Calculated properties

Formula & Space group & Functional & Bulk modulus [GPa] \\
\hline
Ag₈Sn & I4/mmm & DFT (r2SCAN) & 96 \\
Sr₃Al₂SnO₉ & P3̄m1 & MACE-MPA-0 (machine-learned potential) & 153 \\
Ca₂YAgSe₄ & P2/m & PET-OMAD-S (machine-learned potential) & 58 \\
Zr6RuInSi & P-6 & DFT (PBEsol) & 119 \\
SrCa₃Ag₈ & C2 & PET-OMAD-S (machine-learned potential) & 53 \\
MgCu₃O₄ & Pm3̄m & DFT (PBEsol) & 194 \\
Ti₄Ta₄W₃ & C2/m & MACE-MPA-0 (machine-learned potential) & 173 \\
Ti₂VFe & P4/mmm & DFT (PBEsol) & 173 \\
Ti₂PS₂ & R3̄m & rVV10 & 55 \\
TiTeSe₄O₁₂ & P1̄ & MACE-MPA-0 (machine-learned potential) & 35 \\
CoPdPt₂Cu₁₀ & Pm & EAM (force field) & 135 \\
Ba2Ge2AsP3 & C2 & DFT (PBEsol) & 49 \\